First-principles data

Compound; Case; Functional; Remark; Result
gas-phase ligand exchange Ni(acac)2 + Si2H6 → NiH(acac) + CH3C(O)CHC(CH3)OSiH2SiH3; acac: acetylacetonate; ωB97X-D3(BJ); a ground state's spin is unsure; "Ni-O distance (reacting bond in the first reactant) 1.93 Å; Ni-O Mayer bond order (reacting bond in the first reactant) 1.03; Hirshfeld charge on the Ni in the first reactant 0.42 e"
transition state of the gas-phase silylation Ni(dmap)2 + Si2H6 → Ni(SiH3)(dmap) + SiH3OCH(CH2N(CH3)2)(CH3); "triplet path; dmap: 1-dimethylamino-2-propoxide"; ωB97X-D3(BJ); -; "Ni-O distance (breaking bond) 2.01 Å; Ni-O Mayer bond order (breaking bond) 0.66; Si-Si distance (breaking bond) 2.60 Å; Si-Si Mayer bond order (breaking bond) 0.61; Ni-Si distance (forming bond) 2.43 Å; Ni-Si Mayer bond order (forming bond) 0.52"